| Crystal | Symmetry | Theory | Result |
|---|---|---|---|
| ScHf3Ti2 | P-62m, No. 189 | PBEsol+SOC | electronic density of states near the Fermi level (within about 0.2 eV) 0.882 states/eV per atom |
| LaTi2TaO8 | I-4m2, No. 119 | HSE06 hybrid DFT | computed direct gap Eg,dir 4.192 eV |